When wurtzite AlN co-doped with Sr (8.33% of cation sites) and Hf (8.33% of cation sites) (no applied stress, one quasirandom Al40Sr4Hf4N48 supercell, single-domain homogeneous reversal by way of the h-BN-type structure) is calculated with r2SCAN+rVV10 (remark: this method missed its lab check; real films switch at far lower fields), the intrinsic coercive field from the path's steepest slope (forward) is 34.8 MV/cm and the intrinsic coercive field from the path's steepest slope (backward) is 28.4 MV/cm. When wurtzite AlN with Zn on 8.33% of the cation sites and Zr on 8.33% of the cation sites ((0001) film at +3% biaxial strain, one quasi-random Al40Zn4Zr4N48 cell, uniform polarization reversal through the layered hexagonal structure) is calculated with DFT-LDA (remark: the same calculation in r2SCAN+rVV10 missed its lab check; real films switch at far lower fields), the intrinsic coercive field from the path's steepest slope (forward) is 15.8 MV/cm and the intrinsic coercive field from the path's steepest slope (backward) is 16.3 MV/cm.